Q: What does r2SCAN+rVV10 give for scheelite SrWO₄ in No. 88?
A: The cell volume per atom is 14.4 Å3/atom.